Calculated properties

At the r2SCAN with spin–orbit coupling level, Ag3Cu3P2S8 (#1) shows a VB spin splitting of 0.00 meV and a magnitude of the conduction-band spin splitting of 0.00 meV. According to r2SCAN with spin–orbit coupling, Rb2Bi2O5 (P1) has a VB spin splitting of 9 meV, a magnitude of the conduction-band spin splitting of 35 meV and a spin-splitting coefficient αCB of 0.25 eV Å. According to r2SCAN with spin–orbit coupling, KCdBr2Cl (#11) has a VB spin splitting of 0.00 meV, a spin-splitting coefficient αVB of 0.00 eV Å, a magnitude of the conduction-band spin splitting of 0.00 meV and a spin-splitting coefficient αCB of 0.00 eV Å. At the r2SCAN with spin–orbit coupling level, BaZnSe2 (#84) shows a VB spin splitting of 0.00 meV, a spin-splitting coefficient αVB of 0.00 eV Å, a magnitude of the conduction-band spin splitting of 0.00 meV and a spin-splitting coefficient αCB of 0.00 eV Å. At the r2SCAN with spin–orbit coupling level, Sr2InGaO5 (#36) shows a VB spin splitting of 0.00 meV and a magnitude of the conduction-band spin splitting of 0.00 meV. At the r2SCAN with spin–orbit coupling level, YAuTe2 (#8) shows a VB spin splitting of 26 meV, a spin-splitting coefficient αVB of 0.84 eV Å, a magnitude of the conduction-band spin splitting of 0.00 meV and a spin-splitting coefficient αCB of 0.08 eV Å. According to r2SCAN with spin–orbit coupling, Sr2LaSbO6 (P21/c) has a VB spin splitting of 0.00 meV, a spin-splitting coefficient αVB of 0.00 eV Å, a magnitude of the conduction-band spin splitting of 0.00 meV and a spin-splitting coefficient αCB of 0.00 eV Å. At the r2SCAN with spin–orbit coupling level, Ag5AsSe4Cl2 (#38) shows a VB spin splitting of 0.00 meV, a magnitude of the conduction-band spin splitting of 0.00 meV and a spin-splitting coefficient αCB of 0.25 eV Å. At the r2SCAN with spin–orbit coupling level, Sc2SnSe4 (Cmcm) shows a VB spin splitting of 0.00 meV, a spin-splitting coefficient αVB of 0.00 eV Å, a magnitude of the conduction-band spin splitting of 0.00 meV and a spin-splitting coefficient αCB of 0.00 eV Å. According to r2SCAN with spin–orbit coupling, K2Ga2As2O7 (Imm2) has a VB spin splitting of 1 meV, a magnitude of the conduction-band spin splitting of 3 meV and a spin-splitting coefficient αCB of 0.09 eV Å. At the r2SCAN with spin–orbit coupling level, C10H8CdN6Se2 (#14) shows a VB spin splitting of 0.00 meV, a spin-splitting coefficient αVB of 0.00 eV Å, a magnitude of the conduction-band spin splitting of 0.00 meV and a spin-splitting coefficient αCB of 0.00 eV Å. At the r2SCAN with spin–orbit coupling level, KAcO2 (#166) shows a VB spin splitting of 0.00 meV, a spin-splitting coefficient αVB of 0.00 eV Å, a magnitude of the conduction-band spin splitting of 0.00 meV and a spin-splitting coefficient αCB of 0.00 eV Å. According to r2SCAN with spin–orbit coupling, TlLaGeS4 (#11) has a VB spin splitting of 0.00 meV, a spin-splitting coefficient αVB of 0.00 eV Å, a magnitude of the conduction-band spin splitting of 0.00 meV and a spin-splitting coefficient αCB of 0.00 eV Å. At the r2SCAN with spin–orbit coupling level, CsKCeS3 (#15) shows a VB spin splitting of 0.00 meV, a spin-splitting coefficient αVB of 0.00 eV Å, a magnitude of the conduction-band spin splitting of 0.00 meV and a spin-splitting coefficient αCB of 0.00 eV Å. At the r2SCAN with spin–orbit coupling level, RbTlCu2I4 (#23) shows a VB spin splitting of 130 meV, a magnitude of the conduction-band spin splitting of 260 meV and a spin-splitting coefficient αCB of 1.3 eV Å. According to r2SCAN with spin–orbit coupling, Rb6AlP3 (#11) has a VB spin splitting of 0.00 meV, a spin-splitting coefficient αVB of 0.00 eV Å, a magnitude of the conduction-band spin splitting of 0.00 meV and a spin-splitting coefficient αCB of 0.00 eV Å. At the r2SCAN with spin–orbit coupling level, Rb2Li14Sn3O14 (#71) shows a VB spin splitting of 0.00 meV, a spin-splitting coefficient αVB of 0.00 eV Å, a magnitude of the conduction-band spin splitting of 0.00 meV and a spin-splitting coefficient αCB of 0.00 eV Å. At the r2SCAN with spin–orbit coupling level, C10H9BrClNO2 (#4) shows a VB spin splitting of 0.00 meV and a magnitude of the conduction-band spin splitting of 0.00 meV. At the r2SCAN with spin–orbit coupling level, LiBC2O4F2 (#63) shows a VB spin splitting of 0.00 meV, a spin-splitting coefficient αVB of 0.00 eV Å, a magnitude of the conduction-band spin splitting of 0.00 meV and a spin-splitting coefficient αCB of 0.00 eV Å. According to r2SCAN with spin–orbit coupling, C22H20CdN6O10 (#2) has a VB spin splitting of 0.00 meV, a spin-splitting coefficient αVB of 0.00 eV Å, a magnitude of the conduction-band spin splitting of 0.00 meV and a spin-splitting coefficient αCB of 0.00 eV Å. At the r2SCAN with spin–orbit coupling level, C13H14N2O6S (P-1) shows a VB spin splitting of 0.00 meV, a spin-splitting coefficient αVB of 0.00 eV Å, a magnitude of the conduction-band spin splitting of 0.00 meV and a spin-splitting coefficient αCB of 0.00 eV Å. At the r2SCAN with spin–orbit coupling level, BaGaSb3 (#9) shows a VB spin splitting of 170 meV and a magnitude of the conduction-band spin splitting of 94 meV. According to r2SCAN with spin–orbit coupling, RbKGeSeS2 (#12) has a VB spin splitting of 0.00 meV, a spin-splitting coefficient αVB of 0.00 eV Å, a magnitude of the conduction-band spin splitting of 0.00 meV and a spin-splitting coefficient αCB of 0.00 eV Å. At the r2SCAN with spin–orbit coupling level, CsNa2Cu3P2 (#166) shows a VB spin splitting of 0.00 meV, a spin-splitting coefficient αVB of 0.00 eV Å, a magnitude of the conduction-band spin splitting of 0.00 meV and a spin-splitting coefficient αCB of 0.00 eV Å. According to r2SCAN with spin–orbit coupling, SrAg2GeSe4 (Pmn21) has a VB spin splitting of 3 meV, a spin-splitting coefficient αVB of 0.12 eV Å, a magnitude of the conduction-band spin splitting of 0.00 meV and a spin-splitting coefficient αCB of 0.05 eV Å. At the r2SCAN with spin–orbit coupling level, LiMoS2 (#2) shows a VB spin splitting of 0.00 meV, a spin-splitting coefficient αVB of 0.00 eV Å, a magnitude of the conduction-band spin splitting of 0.00 meV and a spin-splitting coefficient αCB of 0.00 eV Å. At the r2SCAN with spin–orbit coupling level, Ag3Ga3SiSe8 (#81) shows a VB spin splitting of 37 meV, a spin-splitting coefficient αVB of 0.40 eV Å and a magnitude of the conduction-band spin splitting of 0.00 meV. At the r2SCAN with spin–orbit coupling level, barite-type CaSO4 shows a VB spin splitting of 0.00 meV, a spin-splitting coefficient αVB of 0.00 eV Å, a magnitude of the conduction-band spin splitting of 0.00 meV and a spin-splitting coefficient αCB of 0.00 eV Å. At the r2SCAN with spin–orbit coupling level, Tl2BaBe2F8 (#166) shows a VB spin splitting of 0.00 meV, a spin-splitting coefficient αVB of 0.00 eV Å, a magnitude of the conduction-band spin splitting of 0.00 meV and a spin-splitting coefficient αCB of 0.00 eV Å. At the r2SCAN with spin–orbit coupling level, InBr (#141) shows a VB spin splitting of 0.00 meV, a spin-splitting coefficient αVB of 0.00 eV Å, a magnitude of the conduction-band spin splitting of 0.00 meV and a spin-splitting coefficient αCB of 0.00 eV Å. At the r2SCAN with spin–orbit coupling level, C17H13N (#15) shows a VB spin splitting of 0.00 meV, a spin-splitting coefficient αVB of 0.00 eV Å, a magnitude of the conduction-band spin splitting of 0.00 meV and a spin-splitting coefficient αCB of 0.00 eV Å. At the r2SCAN with spin–orbit coupling level, NaWO2(PO4) (P21/c) shows a VB spin splitting of 0.00 meV, a spin-splitting coefficient αVB of 0.00 eV Å, a magnitude of the conduction-band spin splitting of 0.00 meV and a spin-splitting coefficient αCB of 0.00 eV Å.